| Formula | Symmetry | Method | Remark | net magnetization [μ_B/atom] |
|---|---|---|---|---|
| TlTaO$_{3}$ (thallium tantalum oxide) | Pm$\bar{3}$m | PBEsol | - | 0.0 |
| intermetallic Ca$_{5}$Sm$_{2}$Rh | C2/m | r²SCAN | 4f moments left out | 0.0 |
| KNa$_{5}$AlAs$_{3}$ (potassium sodium aluminum arsenide) | P$\bar{1}$ | r²SCAN | - | 0.0 |
| TlLaSe2 | R-3m | r2SCAN+rVV10 | - | 0.0 |
| intermetallic Mo$_{3}$Re$_{5}$ | R32 | r²SCAN | - | 0.0 |
| PH$_{4}$F | F$\bar{4}$3m | r2SCAN+rVV10 | - | 0.0 |
| Li6C3Cl2 | C2/m | PBEsol | - | 0.0 |
| lead metagermanate (PbGeO$_{3}$) | Cmc2$_{1}$ | r²SCAN | - | 0.0 |
| TlSbO$_{2}$ | P2/c | r²SCAN | - | 0.0 |
| Pd2AgHg | Pmmm | r²SCAN | - | 0.0 |
| Sr2TiTaO6 | I4/m | r²SCAN | - | 0.0 |
| AgAuGa$_{2}$Te$_{4}$ (silver gold gallium telluride) | I$\bar{4}$ | r²SCAN | - | 0.0 |